MoO3, sheet, strained +2% along both in-plane axes by TPSS => electron affinity 6.63 eV
CrPS4, sheet by DFT (PBEsol) => electron affinity 5.03 eV
ordered Hf0.4Zr0.6S2, sheet, strained -2.4% along both in-plane axes by HSE06@PBE => electron affinity 4.93 eV
CdSe, sheet by DFT-LDA (remark: doubtful) => electron affinity 4.10 eV
ordered SiAs0.5P0.5, sheet, strained +1% along both in-plane axes by HSE06@PBE (remark: doubtful) => electron affinity 3.62 eV
Sb2SeTe2, sheet, +0.75% biaxial strain in its plane by r2SCAN meta-GGA (remark: doubtful) => electron affinity 4.64 eV
GeBi2SeTe3, sheet by WC (remark: doubtful) => electron affinity 4.99 eV
CdO, sheet by PBE+D3(BJ) => electron affinity 3.88 eV